DFT results

monoclinic CdK2O4Pb in P2/m, monoclinic, neutral xenon interstitial defect, relative to the pure elements, supercell of 32 atoms
functional: MS-B86bl
remark: doubtful: it includes the strain energy of another functional's geometry
ΔEf: 6.79 eV

tetragonal In2YZn in P4/mmm, tetragonal, neutral indium vacancy, relative to the pure elements, supercell of 32 atoms
functional: r2SCAN
ΔEf: 1.58 eV

Mg4Pd3In in P4/mmm, neutral In vacancy, 32-atom cell, from the pure elements
functional: rMS-RPBEl
remark: doubtful: it includes the strain energy of another functional's geometry
ΔEf: 0.42 eV

monoclinic AlAs5Ga5Sb in Pm, monoclinic, neutral aluminum-on-gallium antisite defect (site 1 of 5), relative to the pure elements, supercell of 24 atoms
functional: r2SCAN
ΔEf: -0.26 eV

tetragonal Cl4Cs2I2Nb in I4/mmm, tetragonal, neutral iodine vacancy, relative to the pure elements, supercell of 36 atoms
functional: r²SCAN-L
remark: doubtful: it includes the strain energy of another functional's geometry
ΔEf: 2.25 eV

tetragonal AsPd5Zr in P4/mmm, tetragonal, neutral interstitial zirconium, relative to the pure elements, supercell of 28 atoms
functional: r2SCAN
ΔEf: 1.66 eV

rhombohedral Mg2S8ScTi3 in R-3m, rhombohedral, neutral titanium vacancy, relative to the pure elements, supercell of 28 atoms
functional: N12
remark: doubtful: it includes the strain energy of another functional's geometry
ΔEf: 3.40 eV

tetragonal ordered W0.5Mo0.5Pt in P4/mmm, tetragonal, neutral molybdenum vacancy, relative to the pure elements, supercell of 32 atoms
functional: SOGGA
remark: doubtful: it includes the strain energy of another functional's geometry
ΔEf: 2.23 eV